First-principles data

| crystal | case | theory | remark | result |
|---|---|---|---|---|
| silicon (100) (clean p(2×2) buckled-dimer starting surface, added fluorine coverage 13.5 nm⁻²) | one impact of a neutral 15 eV Ar atom, incident along the normal, aimed at a point 0.1 Å from the highest atom, which is F, on a line that passes 0.10 Å from F 1.0 Å above the top and 1.01 Å from Si 0.2 Å below the top, slab at 0 K, depths below the host's highest atom, negative above it | r2SCAN molecular dynamics | the total energy wasn't well conserved; one trajectory, not a mean | increase in potential energy at t = 1.3 fs -0.01 eV; increase in potential energy at t = 8.9 fs 0.14 eV; increase in potential energy at t = 16.7 fs 1.88 eV; increase in potential energy at t = 23.9 fs 5.89 eV; increase in potential energy at t = 27.8 fs 5.20 eV; increase in potential energy at t = 55.4 fs 4.64 eV |
| a-InGaZnO$_4$ with each replaced O exchanged for 2 Cl, 0.9 per nm², starting from the bare surface | recoil ejection of ZnCl from the surface, single trajectory, E$_{recoil}$ = 12.04 eV, ZnCl with its bridging ligands kicked collectively along the outward normal, 2 Zn–O + 1 Zn–Cl + 1 Cl–Zn bonds to the surface, Zn depth 1.37 Å below the top atom, cell area 1.16 nm², 0 K | r2SCAN molecular dynamics | a learned potential made the glass | increase in potential energy at t = 92.63 fs 5.56 eV; increase in potential energy at t = 113.88 fs 6.61 eV; increase in potential energy at t = 138.23 fs 7.24 eV; increase in potential energy at t = 167.68 fs 7.63 eV |
| bare W(100) | one impact of a neutral 25 eV He atom, incident along the normal, on a line that passes 1.16 Å from W at the top and 1.63 Å from W at the top, slab at 0 K, depths below the host's highest atom, negative above it | r2SCAN molecular dynamics | one trajectory, not a mean | increase in potential energy at t = 12.8 fs 10.45 eV; increase in potential energy at t = 15.3 fs 11.12 eV; increase in potential energy at t = 36 fs 22.20 eV; increase in potential energy at t = 60.4 fs 11.51 eV; increase in potential energy at t = 124.9 fs 14.49 eV; increase in potential energy at t = 247.8 fs 15.28 eV |
| rearranged form of bare monoclinic HfO2(001), then modified (added HCl: 5.7 per nm²) | recoil ejection of HfCl2 from the surface, kick along the outward normal to the group HfCl2 as a whole with ligands that it shared with its neighbours, which has 5 Hf-O and 1 Cl-Hf bonds to the surface and whose Hf lies 2.20 Å below the highest atom, 1.06 nm² cell at 0 K, one trajectory after a recoil of 10.75 eV | r2SCAN molecular dynamics | may be off, as the trajectory didn't conserve energy well | increase in potential energy at t = 317.39 fs 7.58 eV; increase in potential energy at t = 498.89 fs 7.22 eV; increase in potential energy at t = 601.79 fs 7.23 eV |
| initially clean Mo(110) surface with Cl at a coverage of 7.2 × 10¹⁴ cm⁻² | recoil ejection of Cl from the surface, 0.84 nm² slab at 0 K, outermost Cl with 3 bonds to substrate Mo, launched at 4.51 eV along the outward normal, single run | r2SCAN molecular dynamics | the fragment may still share charge with the slab where its flight was stopped | increase in potential energy at t = 10.47 fs 0.61 eV; increase in potential energy at t = 22.95 fs 1.59 eV; increase in potential energy at t = 37.62 fs 2.36 eV; increase in potential energy at t = 51.96 fs 2.82 eV; increase in potential energy at t = 71.99 fs 3.20 eV; increase in potential energy at t = 94.9 fs 3.45 eV |